{"compound": "OH-terminated amorphous Al2O3 (7.2 OH nm⁻²)", "system": "band of the symmetric Si-C stretch of CH3 bonded to Si (mixed with the Al-O stretch of O bonded to Al and Si; one mode per cell) at the reacting site after the step O-H* + SiMe3(NMe2) → O-SiMe3* + HNMe2, supercell cross-section 1.1 nm²", "method": "r2SCAN+rVV10", "remark": "one small patch, and a learned potential made the glass; the product may have lower forms", "average length of the stretching bonds [Å]": 1.873, "longitudinal Cartesian force constant between the bonded atoms [eV/Å²]": 14.4, "relative contribution of the named vibration to the band [%]": 53}
{"compound": "hydroxylated α-cristobalite SiO2(101) (single silanols, 4.9 OH/nm²)", "system": "band of the symmetric Ru-C stretch of CH bonded to two C and Ru (one mode per cell) at the reacting site before the step O-Ru(C5H5)* + H2O + H2O → O-Ru(OH)* + CpH + H2O (earlier: RuCp2 binds at O-H and loses Cp as CpH), supercell cross-section 1.6 nm²", "method": "r2SCAN+rVV10", "average length of the stretching bonds [Å]": 2.116, "longitudinal Cartesian force constant between the bonded atoms [eV/Å²]": 8.6}